Simulation summary

Calculations on spinel Cu2GeO4 in I41/amd with r²SCAN+U+rVV10 yield a bulk modulus B of 138 GPa. Calculations on triclinic zinc molybdenum oxide Zn$_{2}$MoO$_{5}$ in P-1 with DFT (r2SCAN) yield an average volume per atom of 12.5 A^3/atom. Calculations on orthorhombic strontium yttrium nickel oxide SrY$_{2}$NiO$_{5}$ in P2$_{1}$2$_{1}$2$_{1}$ with r²SCAN+U yield a calculated density of 5.41 g/cm^3 and a formation energy ΔE$_{cp}$ relative to the most competing phases of 147 meV/atom. With r²SCAN+rVV10, we obtain for GeIr2O7 in P21/c a calculated density of 9.37 g/cm^3, a formation energy ΔE$_{cp}$ relative to the most competing phases of 52 meV/atom, a cohesive energy per atom of 5.04 eV atom⁻¹ and a density of states at the Fermi level of 0.21 per eV per atom.